Simulation summary

| formula | space group | method | result |
|---|---|---|---|
| Cu2Al2Si5Se10 | C2 | the study of doping limits (r2SCAN+rVV10, against HSE06's band edges) | VBM-referenced Fermi energy at the hole-doping limit 0.64 eV; n-type dopability limit below the conduction-band minimum (CBM) 0.56 eV; min(n-type doping limit below CBM, p-type doping limit above VBM) 0.56 eV |
| GeSi7 | I-42m | the study of doping limits (r2SCAN, against HSE06's band edges) | VBM-referenced Fermi energy at the hole-doping limit -1.40 eV; n-type dopability limit below the conduction-band minimum (CBM) -1.36 eV |
| cinnabar-type HgSe | P3_221 | the study of doping limits (r2SCAN+rVV10, against HSE06's band edges) | VBM-referenced Fermi energy at the hole-doping limit -0.17 eV; n-type dopability limit below the conduction-band minimum (CBM) -0.07 eV |
| Zn4PS2Br | I-4 | the study of doping limits (r2SCAN, against HSE06's band edges) | VBM-referenced Fermi energy at the hole-doping limit 1.18 eV; n-type dopability limit below the conduction-band minimum (CBM) 1.19 eV; min(n-type doping limit below CBM, p-type doping limit above VBM) 1.18 eV |
| RhTaO4 | P2/c | the study of doping limits (r2SCAN, against HSE06's band edges) | VBM-referenced Fermi energy at the hole-doping limit 0.63 eV; n-type dopability limit below the conduction-band minimum (CBM) 1.18 eV; min(n-type doping limit below CBM, p-type doping limit above VBM) 0.63 eV |
| Cs2LaNdSe4 | P2/m | the study of doping limits (r2SCAN+rVV10, against HSE06's band edges) | VBM-referenced Fermi energy at the hole-doping limit -0.14 eV; n-type dopability limit below the conduction-band minimum (CBM) -0.80 eV; higher of the two doping limits, each measured into the gap from its band edge -0.14 eV |
| Na4ZnWN4 | I222 | the study of doping limits (r2SCAN, against HSE06's band edges) | VBM-referenced Fermi energy at the hole-doping limit 0.82 eV; n-type dopability limit below the conduction-band minimum (CBM) 0.46 eV; min(n-type doping limit below CBM, p-type doping limit above VBM) 0.46 eV |
| PbZrO4 | P2/c | the study of doping limits (r2SCAN, against HSE06's band edges) | VBM-referenced Fermi energy at the hole-doping limit 0.97 eV; n-type dopability limit below the conduction-band minimum (CBM) -0.08 eV |
| Ca15PbO16 | Im-3m | the study of doping limits (r2SCAN, against HSE06's band edges) | VBM-referenced Fermi energy at the hole-doping limit 0.31 eV; n-type dopability limit below the conduction-band minimum (CBM) 2.10 eV |
| K2CuAs | Cmcm | the study of doping limits (r2SCAN, against HSE06's band edges) | VBM-referenced Fermi energy at the hole-doping limit -0.89 eV; n-type dopability limit below the conduction-band minimum (CBM) 0.22 eV |
| YCdScTe4 | Imma | the study of doping limits (r2SCAN+rVV10, against HSE06's band edges) | VBM-referenced Fermi energy at the hole-doping limit -0.17 eV; n-type dopability limit below the conduction-band minimum (CBM) -0.72 eV |
| Na3Er2IrS6 | C2/m | the study of doping limits (r2SCAN, against HSE06's band edges) | VBM-referenced Fermi energy at the hole-doping limit -0.17 eV; n-type dopability limit below the conduction-band minimum (CBM) 1.58 eV |
| Au4Hf3O8 | R-3m | the study of doping limits (r2SCAN, against HSE06's band edges) | VBM-referenced Fermi energy at the hole-doping limit -0.36 eV; n-type dopability limit below the conduction-band minimum (CBM) 3.01 eV |
| Li3Ga5N6 | R3m | the study of doping limits (r2SCAN, against HSE06's band edges) | VBM-referenced Fermi energy at the hole-doping limit 1.74 eV; n-type dopability limit below the conduction-band minimum (CBM) 0.74 eV; min(n-type doping limit below CBM, p-type doping limit above VBM) 0.74 eV |
| SrBe2P2 | I4/mmm | the study of doping limits (r2SCAN+rVV10, against HSE06's band edges) | VBM-referenced Fermi energy at the hole-doping limit -0.33 eV; n-type dopability limit below the conduction-band minimum (CBM) -0.18 eV |
| SmZnAsO | R-3m | the study of doping limits (r2SCAN, against HSE06's band edges) | VBM-referenced Fermi energy at the hole-doping limit -1.06 eV; n-type dopability limit below the conduction-band minimum (CBM) 0.64 eV |
| Li4P2Se6 | C2/m | the study of doping limits (r2SCAN+rVV10, against HSE06's band edges) | VBM-referenced Fermi energy at the hole-doping limit 0.37 eV; n-type dopability limit below the conduction-band minimum (CBM) 1.35 eV; min(n-type doping limit below CBM, p-type doping limit above VBM) 0.37 eV |
| LiCu2SbS4 | I-42m | the study of doping limits (r2SCAN, against HSE06's band edges) | VBM-referenced Fermi energy at the hole-doping limit -0.49 eV; n-type dopability limit below the conduction-band minimum (CBM) 0.18 eV |
| ordered MgTe0.5Se0.5 | Pmmn | the study of doping limits (r2SCAN+rVV10, against HSE06's band edges) | VBM-referenced Fermi energy at the hole-doping limit -0.44 eV; n-type dopability limit below the conduction-band minimum (CBM) -0.07 eV; higher of the two doping limits, each measured into the gap from its band edge -0.07 eV |
| Ca3AsN | Pnma | the study of doping limits (r2SCAN+rVV10, against HSE06's band edges) | VBM-referenced Fermi energy at the hole-doping limit -0.24 eV; n-type dopability limit below the conduction-band minimum (CBM) -0.59 eV |
| MgGa2Se4 | I-4 | the study of doping limits (r2SCAN, against HSE06's band edges) | VBM-referenced Fermi energy at the hole-doping limit 0.93 eV; n-type dopability limit below the conduction-band minimum (CBM) 0.54 eV |
| SrLaInS4 | Pnma | the study of doping limits (r2SCAN+rVV10, against HSE06's band edges) | VBM-referenced Fermi energy at the hole-doping limit 1.19 eV; n-type dopability limit below the conduction-band minimum (CBM) 0.52 eV; min(n-type doping limit below CBM, p-type doping limit above VBM) 0.52 eV |
| RuTeSe | P2_13 | the study of doping limits (r2SCAN+rVV10, against HSE06's band edges) | VBM-referenced Fermi energy at the hole-doping limit -0.27 eV; n-type dopability limit below the conduction-band minimum (CBM) -1.25 eV |
| Mg5InAl9Te20 | I-4 | the study of doping limits (r2SCAN+rVV10, against HSE06's band edges) | VBM-referenced Fermi energy at the hole-doping limit 0.90 eV; n-type dopability limit below the conduction-band minimum (CBM) 0.95 eV; min(n-type doping limit below CBM, p-type doping limit above VBM) 0.90 eV |
| Zn3GeO2N2 | Pmc2_1 | the study of doping limits (r2SCAN, against HSE06's band edges) | VBM-referenced Fermi energy at the hole-doping limit 1.29 eV; n-type dopability limit below the conduction-band minimum (CBM) -0.43 eV |
| KBiO3 | R-3c | the study of doping limits (r2SCAN, against HSE06's band edges) | VBM-referenced Fermi energy at the hole-doping limit 1.93 eV; n-type dopability limit below the conduction-band minimum (CBM) -1.49 eV |
| RbKNb2O6 | P4mm | the study of doping limits (r2SCAN, against HSE06's band edges) | VBM-referenced Fermi energy at the hole-doping limit 1.07 eV; n-type dopability limit below the conduction-band minimum (CBM) -1.22 eV |
| NaAlSiTeSe2S | P1 | the study of doping limits (r2SCAN+rVV10, against HSE06's band edges) | VBM-referenced Fermi energy at the hole-doping limit 1.09 eV; n-type dopability limit below the conduction-band minimum (CBM) 1.10 eV; min(n-type doping limit below CBM, p-type doping limit above VBM) 1.09 eV |
| La6PtBr10 | P-1 | the study of doping limits (r2SCAN+rVV10, against HSE06's band edges) | VBM-referenced Fermi energy at the hole-doping limit -0.36 eV |
| K2S | Pnma | the study of doping limits (r2SCAN+rVV10, against HSE06's band edges) | VBM-referenced Fermi energy at the hole-doping limit 0.19 eV; n-type dopability limit below the conduction-band minimum (CBM) -0.07 eV |
| Cs2Cu2SnO4 | C2/c | the study of doping limits (r2SCAN, against HSE06's band edges) | VBM-referenced Fermi energy at the hole-doping limit 0.70 eV; n-type dopability limit below the conduction-band minimum (CBM) 0.39 eV |
| Sr2SnO3 | P2_1/c | the study of doping limits (r2SCAN, against HSE06's band edges) | VBM-referenced Fermi energy at the hole-doping limit -0.01 eV; n-type dopability limit below the conduction-band minimum (CBM) 1.30 eV; min(n-type doping limit below CBM, p-type doping limit above VBM) -0.01 eV |